Simulation summary

TlGa4AlP6 (P3m1) by r2SCAN (remark: doubtful) → relative permittivity εr (electronic contribution, averaged over directions) 9.806, long-wavelength index of refraction (isotropic average) 3.131
Sc5AuS8 (F-43m) by PBEsol (remark: doubtful) → relative permittivity εr (electronic contribution, averaged over directions) 9.033, average lattice thermal conductivity at 300 K 1.095 W m⁻¹ K⁻¹, direction-averaged lattice contribution to the thermal conductivity at 300 K with every element isotopically pure 1.096 W m⁻¹ K⁻¹, long-wavelength index of refraction (isotropic average) 3.006